| crystal | symmetry | system | theory | remark | result |
|---|---|---|---|---|---|
| HfRh5 | Cmmm, no. 65 | - | PET-OMAD-S (machine-learned potential) | - | volume 14.3 Å³ per atom |
| Co2IrPd | P21/m | - | PET-OMat-S (machine-learned potential) | - | formation energy 0.09 eV/atom |
| AgHgPS2O2 | C2, no. 5 | - | PBEsol | - | directionally averaged hole effective mass (harmonic mean) 0.749 mₑ |
| RbCrS2O8 | P-3, no. 147 | - | DD-r2SCANH | - | calculated band gap 7.40 eV |
| As2PTe3 | P-3m1, no. 164 | - | LDA | - | density of states within about 0.4 eV of the Fermi energy 0.221 states/eV per atom |
| Lu5Se4P | I4/mmm, no. 139 | - | PBEsol | - | formation energy -1.66 eV/atom |
| Ni2Ag2Cu3Al3 | Cm | - | LDA | - | density of states within about 0.2 eV of the Fermi energy 0.387 states/eV per atom |
| GdHgGa | P6_3/mmc, no. 194 | [1-100] axis strained uniaxially by +1% | PBEsol | - | density of states within about 0.2 eV of the Fermi energy 0.608 states/eV per atom; spin polarization P close to the Fermi level -21.79 %; maximum atom-resolved spin moment 6.895 Bohr magnetons; energy difference ΔE with respect to the unstrained lattice 0.725 meV atom⁻¹; stress along the uniaxial loading direction (positive for tension) 1.224 GPa |
| UCu2P2O10 | C2/m, no. 12 | (010) in-plane biaxial strain of +1% | r2SCAN | - | net spin moment 0.00 μB per atom |
| HgIn4P4Te | R3m | - | LDA | doubtful: it includes the strain energy of another functional's geometry | formation energy -0.16 eV/atom |
| Fr2NiH4 | I4/mmm, no. 139 | - | DD-RSH-CAM | - | strong optical absorption onset E_onset at 10 μm⁻¹ 5.109 eV; reflectance at 589 nm 5.663 %; real part of the complex refractive index at 589 nm 1.625; extinction coefficient κ (λ = 589 nm) 0.000; real part of the complex refractive index at 193 nm 1.684; extinction coefficient κ (λ = 193 nm) 0.323 |
| SrCaMgH6 | P3m1, no. 156 | - | r2SCAN | - | formation energy -0.51 eV/atom |
| ScPt5Sb | P4/mmm, no. 123 | [100] axis strained uniaxially by +2.4% | r2SCAN | - | volume 17.4 Å³ per atom |
| In2Ga2PAsSb2 | Amm2, no. 38 | - | MACE-MPA-0 (machine-learned potential) | - | min. optical phonon freq. at Γ (imag. as negative) 36.57 1/cm |
| GdGaO3 | Pm-3m, no. 221 | - | HSE06 | - | maximum atom-resolved spin moment 6.855 Bohr magnetons |
| TiCdMg2 | P4/mmm | - | r2SCAN | doubtful: differences from other cells or methods may come from unequal k-meshes, smearings or other settings | bulk modulus 66 GPa |
| C6Cl4O2 | P21/c | +1.5% biaxial strain in the (001) plane | r2SCAN+rVV10 | doubtful | me* 3.80 mₑ |
| Ag4InSn2Sb | I4/mmm, no. 139 | - | vdW-DF2 | - | formation energy 0.11 eV/atom |
| L10 FeNi | - | [001] axis strained uniaxially by +1.2% | EAM (force field) | - | energy difference ΔE with respect to the unstrained lattice 0.529 meV atom⁻¹; stress along the uniaxial loading direction (positive for tension) 1.415 GPa |
| NaPb4Ta3O12 | Im-3m, no. 229 | at the lattice parameters of NaBa4Ta3O12 | MN12-SX | - | calculated minimum direct band gap 3.650 eV |
| Ag2ZnSnS4 | C2, no. 5 | - | r2SCAN50 | doubtful: it includes the strain energy of another functional's geometry | energy relative to the I-42m ordering -23.49 meV atom⁻¹ |
| Na2BaMnP2O8 | P-3m1, no. 164 | - | SevenNet-l3i5 (machine-learned potential) | - | volume 13.3 Å³ per atom |
| SrCo3 | R-3m, no. 166 | at the lattice parameters of SrCu3 | HSE06 | - | density of states within about 0.2 eV of the Fermi energy 0.525 states/eV per atom; spin polarization P close to the Fermi level -41.63 %; maximum atom-resolved spin moment 2.012 Bohr magnetons |
| MnGaSn | I4/mmm, no. 139 | AFM, alternating (100) planes | r2SCAN | - | density of states within about 0.4 eV of the Fermi energy 0.442 states/eV per atom; maximum atom-resolved spin moment 3.637 Bohr magnetons; energy relative to the FM-initialized state -8.83 meV per Mn atom |
| LiIrSe2 | P-3m1, no. 164 | external pressure of 4 GPa | r2SCAN | - | Voigt–Reuss–Hill shear modulus 49.04 GPa; VRH Young's modulus 124.0 GPa; elastic stiffness c11 202.4 GPa; elastic stiffness c12 74.96 GPa; elastic stiffness c13 53.91 GPa |
| Ta6Mo | I4/mmm, no. 139 | -4.5% biaxial strain parallel to (110), zero out-of-plane strain | EAM (force field) | - | energy difference ΔE with respect to the unstrained lattice 114.4 meV atom⁻¹; mean in-plane normal stress in the tension-positive convention -25.75 GPa |
| C30H12O4 | P-1, no. 2 | - | HSE06+D3 | doubtful | directionally averaged hole effective mass (harmonic mean) 2.191 mₑ |
| Ta3Nb5N8 | P-6m2, no. 187 | P-6m2 ordering, 6% unlike pairs | PBEsol | - | density of states within about 0.4 eV of the Fermi energy 0.129 states/eV per atom; energy relative to the P3m1 ordering 0.534 meV atom⁻¹ |
| SrHfPb2O6 | F-43m, no. 216 | - | AM05 | - | volume 14.5 Å³ per atom |
| C3Br6 | P-1, no. 2 | - | sX-LDA | - | calculated minimum direct band gap 3.053 eV |
| Hg7Se6Te | R3m, no. 160 | external pressure of 0.5 GPa | Stillinger-Weber (force field) | - | volume 28.6 Å³ per atom |
| CdSiP2 chalcopyrite | - | - | LDA | - | me* 0.34 mₑ |